When CrO [Cccm, orthorhombic] is calculated with r2SCAN+U, the crystallographic density Dx is 4.80 g/cc.

We ran r2SCAN+rVV10 on CrKTe2 [R-3m, rhombohedral] (remark: the magnetic order is undecided) and found that its net spin moment is 0.75 μ_B/atom.

We ran r2SCAN on the (010) surface plane of TiCaSrGeO6 [Pc, monoclinic] and found that its surface formation energy is 1.29 J m⁻².

We ran r2SCAN+rVV10 on VCuBiO6 [P-31m, trigonal] and found that its V/N is 11.8 A^3/atom.

When MnSrGeO5 [P2_12_12_1, orthorhombic] is calculated with r2SCAN+U (remark: the magnetic order is undecided), the largest site-resolved magnetic moment is 2.62 μB, the saturation magnetisation μ_0M_s is 0.38 T and the energy of the lowest non-ferromagnetic order relative to the ferromagnetic state is 0.0 meV per magnetic atom.

When Ta3N2 [Pbcn, orthorhombic] is calculated with r2SCAN, the crystallographic density Dx is 15.40 g/cc, the energy above the convex hull of competing phases is 324 meV per atom, the cohesive energy of the solid is 7.53 eV atom⁻¹ and the D(EF) is 0.35 per eV per atom.

We ran r2SCAN on Rb3AsTeS3 [Pnma] and found that its shear modulus of elasticity is 6 GPa and its elastic modulus is 14 GPa.

We ran r2SCAN on GaAl4N5 [Pmmm] and found that its crystallographic density Dx is 3.81 g/cc, its energy above the convex hull of competing phases is 311 meV per atom, its cohesive energy of the solid is 5.24 eV atom⁻¹ and its D(EF) is 0.06 per eV per atom.

When Au2Mn2Te [I-4m2, tetragonal] is calculated with r2SCAN+rVV10, the crystallographic density Dx is 9.41 g/cc, the energy above the convex hull of competing phases is 67 meV per atom, the cohesive energy of the solid is 3.75 eV atom⁻¹ and the D(EF) is 0.17 per eV per atom.

When RuHgCu2Se4 [P2_1, monoclinic] is calculated with r2SCAN+rVV10, the formation enthalpy is -0.28 eV atom⁻¹.

We ran r2SCAN on Zr2Co2Cd [P4/mbm] and found that its calculated energy gap is 0.00 eV.

We ran r2SCAN on V2TiO4 [P-3m1, trigonal] and found that its V/N is 11.3 A^3/atom.

When CuNOF4 [Cc, monoclinic] is calculated with r2SCAN+U, the net spin moment is 0.00 μ_B/atom.

When CoTeO4 [P2_1/c, monoclinic] is calculated with r2SCAN+U, the crystallographic density Dx is 6.18 g/cc and the energy above the convex hull of competing phases is -74 meV per atom.

When FeCrO3 [R3c] is calculated with r2SCAN+U, the shear modulus of elasticity is 108 GPa and the elastic modulus is 279 GPa.

When Cu5NbO4 [P4/n] is calculated with r2SCAN, the calculated energy gap is 0.00 eV.

When TcBa2O4 [I4/mmm, tetragonal] is calculated with HSE06, the net spin moment is 0.00 μ_B/atom.

When PtCaOF2 [Pmm2, orthorhombic] is calculated with r2SCAN, the largest site-resolved magnetic moment is 0.06 μB, the saturation magnetisation μ_0M_s is 0.01 T and the Fermi-level spin polarization magnitude is 10 %.

We ran r2SCAN+U on VOF [Fdd2, orthorhombic] and found that its V/N is 10.1 A^3/atom.

When VErGe [P4/nmm, tetragonal] is calculated with r2SCAN, the shear modulus of elasticity is 61 GPa and the elastic modulus is 153 GPa.

When FeCoAu2 [P4/mmm] (compare: mixture) is calculated with LDA against the same mixture relaxed again, the LDA decomposition energy (compound minus competing-phase mixture) is 223 meV per atom.

We ran r2SCAN on Ta2TiN3 [R-3m, rhombohedral] and found that its formation enthalpy is -1.48 eV atom⁻¹.

We ran r2SCAN+U on TiMnCu2O6 [P1, triclinic] and found that its V/N is 11.8 A^3/atom.

We ran r2SCAN on PtMnSi [P-62m, hexagonal] and found that its crystallographic density Dx is 10.63 g/cc, its cohesive energy of the solid is 5.20 eV atom⁻¹ and its D(EF) is 0.387 per eV per atom.

We ran BEEF-vdW on W4B [Cmcm] (compare: mixture) and found that its E_f (BEEF-vdW) is -0.138 eV atom⁻¹, its BEEF-vdW ensemble spread in E_form is 0.053 eV atom⁻¹, its ensemble error estimate for the energy with respect to the mixture of competing phases is 5 meV per atom and its share of ensemble functionals that energetically favor it over the mixture of competing phases is 0.00 %.

When MoAu4Te4 [P-1, triclinic] is calculated with r2SCAN+rVV10, the crystallographic density Dx is 10.87 g/cc, the energy above the convex hull of competing phases is 99 meV per atom, the cohesive energy of the solid is 3.51 eV atom⁻¹ and the D(EF) is 0.21 per eV per atom.

We ran r2SCAN+U on Mg3V4P6O24 [P-1, triclinic] and found that its formation enthalpy is -2.71 eV atom⁻¹.

When PtGe [P2_13, cubic] is calculated with r2SCAN, the crystallographic density Dx is 13.48 g/cc, the energy above the convex hull of competing phases is 201 meV per atom, the cohesive energy of the solid is 5.05 eV atom⁻¹ and the D(EF) is 0.26 per eV per atom.

We ran r2SCAN on SnCr3Ti3GeSi [P-6, hexagonal] and found that its V/N is 15.7 A^3/atom.

We ran HSE06 on Hf2Ca3O7 [Cmc2_1, orthorhombic] and found that its calculated energy gap is 6.16 eV.

We ran r2SCAN on InAgF4 [R-3m, rhombohedral] and found that its ion-clamped dielectric constant (r²SCAN) is 2.76.

We ran r2SCAN on Cr2CdSeS3 [Imm2, orthorhombic] and found that its K0 is 84 GPa.